Computed values

SiO2/Si(110), Si atom (bonded to 3 O at 1.62 to 1.64 Å and 1 Si at 2.43 Å; 1.8 Å from the defect's centre; 0.6 Å into the Si from the interface) at a Si vacancy (charge +1; spin moment 1 μB; 1.0 Å into the Si from the interface) in a stack; HSE06 ΔSCF (remark: atoms' shifts narrowly missed their lab check; one small model of the interface; the mean of any spin-split line; atoms move off their sites; the frozen core made Si's shifts 12% too large in test molecules); ΔEB(Si 2p) relative to the same atom in the defect-free system: 2.51 eV